At the a collision-limit estimate on CCSD(T)//PBE0-D3(BJ) level, the gas-phase reaction SeMe(SiMe3) → SeMe + SiMe3 (remark: not checked against measurements) shows an upper bound on log10(k∞/s⁻¹) at 200 °C of -18.4, an upper bound on log10(k∞/s⁻¹) at 300 °C of -12.1 and an upper bound on log10(k∞/s⁻¹) at 400 °C of -7.6.